Calculated properties

formula; symmetry; case; functional; remark; result; measured
AuCuAl2; P21/m; (100) surface plane, 12.4 Å thick film; DFT (PBEsol); -; calculated band gap 0.00 eV; -
Pb3S2Se; C2/m; -; DFT (PBE); doubtful; mean electron mass 0.15 m_e; -
RuNiAl2; P4/mmm; (110) surface plane, 8.4 Å thick film; DFT (PBE); doubtful: it includes the strain energy of another functional's geometry; surface energy 1.91 J/m2; -
ordered Sc0.5In0.5N; P4/mmm; (110) surface plane, 6.8 Å thick film; DFT (PBE); doubtful: it includes the strain energy of another functional's geometry; surface energy 0.85 J/m2; -
NaSbTe2; R-3m; (11-20) surface, 8.7 Å film; PBE0@PBE; -; ionization energy 5.20 eV; -
Ga5P2As3; Cm; neutral Ga-on-P antisite (site 2 of 2), 30-atom cell; DFT (PBE); -; "mean outward shift of the defect site's first shell of neighbours 0.041 Å; largest shift of a host atom 0.069 Å"; -
tantalum monocarbide (TaC); F-43m; -; DFT (PBEsol); -; "density of states within about 0.2 eV of the Fermi level 0.363 states/eV per atom; mean Fermi velocity 6.908 10⁵ m/s"; -
orthorhombic antimony(III) selenide; -; -; optB88-vdW; -; calculated band gap 0.79 eV; band gap = 1.18 eV (298 K)